Simulation summary

* ordered TiS₀.₂₅Se₁.₇₅ (#6), substitutional As impurity at the Se site (As_Se) (site 7 of 7), site fraction 1/28: DFT (LDA) density of states within about 0.4 eV of the Fermi energy 0.450 states/eV per atom
* ordered W₀.₅Mo₀.₅Al₃ (#2): revTPSS density of states within about 0.4 eV of the Fermi energy 0.483 states/eV per atom, spin polarization near EF 8.69 %, maximum site-projected spin moment 0.463 Bohr magnetons
* ordered Sn₀.₈₇₅Ge₀.₁₂₅ (#215): DFT (LDA) density of states within about 0.4 eV of the Fermi energy 0.060 states/eV per atom
* ordered Hf₀.₅Zr₀.₅ (#187): revPBE density of states within about 0.4 eV of the Fermi energy 1.000 states/eV per atom
* AgCuIn4 (I422): PBE+D3 density of states within about 0.4 eV of the Fermi energy 0.383 states/eV per atom
* Ni3SnPbS2 (R-3m): RPBE (remark: doubtful) density of states within about 0.4 eV of the Fermi energy 0.498 states/eV per atom
* YSc₅N₆ (#164), neutral Sc vacancy (V_Sc) (site 2 of 3), 36 atoms/cell: DFT (LDA) (remark: doubtful) density of states within about 0.4 eV of the Fermi energy 0.281 states/eV per atom
* MnFe2Ni9 (P4/mmm): DFT-r2SCAN density of states within about 0.4 eV of the Fermi energy 0.527 states/eV per atom, spin polarization near EF -47.54 %, maximum site-projected spin moment 3.677 Bohr magnetons